First-principles data

With PBEsol, we obtain for Mn₄GaAlB₄ (C2/m, monoclinic) (+0.5% isotropic strain within the (010) plane) a DOS near EF (about ±0.2 eV) of 0.581 states/eV per atom, an electron spin polarization in an energy window around EF of 30.03 % and a highest spin magnetic moment among all atomic sites of 0.459 Bohr magnetons.

With PET-OMat-S (machine-learned potential), we obtain for Sc₄C₃ (R3̄m, rhombohedral) a polycrystalline shear modulus in the Voigt-Reuss-Hill approximation of 40.42 GPa, a Hill-averaged Young's modulus of 108.8 GPa, a c11 of 168.9 GPa, a c12 of 102.7 GPa, a c13 of 85.40 GPa and a c33 of 174.4 GPa.

Calculations on Mg₃Al₂N₄ (C2/c, monoclinic) (-0.75% isotropic strain within the (010) plane) with PET-MAD-S 1.6 (machine-learned potential) yield an energy relative to the unstrained structure of 0.641 meV/atom and a mean biaxial stress (tension positive) of -1.219 GPa.

With WC, we obtain for RhRu₄ (R3̄m, rhombohedral) a DOS near EF (about ±0.2 eV) of 1.073 states/eV per atom.

Experimentally, ZnSe (zincblende, F-43m) has an electron mass of 0.17 m_e (300 K, density-of-states). Calculations on wurtzite ZnSe with PBE yield an electron effective mass m* of 0.09 m0.

Calculations on NaLiTa₂O₆ (R32, rhombohedral) with HSE06@PBE yield a theoretical energy band gap of 4.8 eV.

When C (diamond, Fd-3m) is measured, the smallest direct gap is 7.4 eV (298 K). Calculations on lonsdaleite (C) (P6₃/mmc, hexagonal) with r2SCANh yield a theoretical minimum vertical band gap of 6.008 eV.

With PBE, we obtain for ordered W₀.₂₅Mo₀.₇₅ (P4/mmm, tetragonal) (remark: doubtful) a mean magnitude of the group velocity on the Fermi surface of 5.868 10⁵ m/s.

Calculations on CdSnO3 (Pnma) with PBE yield a directional harmonic mean hole mass ⟨1/mh*⟩⁻¹ of 1.983 m0.

Calculations on B₄SbP₃ (P4̄3m, cubic) (+2% isotropic strain within the (110) plane) with PBE yield a density ρ of 3.908 g cm⁻³, a mean NN distance of 2.042 Å, a shortest B nearest-neighbour distance of 2.018 Å, a distance from boron to the furthest atom in its first coordination sphere of 2.212 Å and a strain along the (110) plane normal of -0.505 %.

Calculations on W₄Mo₃ (Fmmm, orthorhombic) with EAM (force field) yield a polycrystalline shear modulus in the Voigt-Reuss-Hill approximation of 142.7 GPa, a Hill-averaged Young's modulus of 368.6 GPa, a Poisson's ratio (Hill) of 0.291, an isotropic aggregate VP of 5.626 km s⁻¹, a shear sound speed (polycrystalline) of 3.052 km s⁻¹ and a ΘD (elastic) of 403.7 K.

With PBE, we obtain for ordered Hf₀.₂₅Zr₀.₇₅O₂ (P4̄m2, tetragonal) (+0.5% isotropic strain within the (001) plane) a theoretical energy band gap of 4.0 eV.

With rVV10, we obtain for Mo₃ReS₈ (Pmm2, orthorhombic) a volume of 18 Å³/atom.

With LDA, we obtain for VO₂ (I4₁/amd, tetragonal) a DOS near EF (about ±0.2 eV) of 0.698 states/eV per atom, an electron spin polarization in an energy window around EF of 91.90 % and a highest spin magnetic moment among all atomic sites of 0.991 Bohr magnetons.

With LDA, we obtain for VHfZrNbO8 (I-4) a theoretical energy band gap of 0.0 eV.

Calculations on RuRh (Cmmm, orthorhombic) with PBEsol yield a density ρ of 12.25 g cm⁻³, a mean NN distance of 2.627 Å, an a-axis lattice constant of 2.656 Å, a lattice parameter b of 4.534 Å, a lattice constant c of 4.592 Å and a ⟨d⟩ from the Rh site to its 10 NNs of 2.643 Å.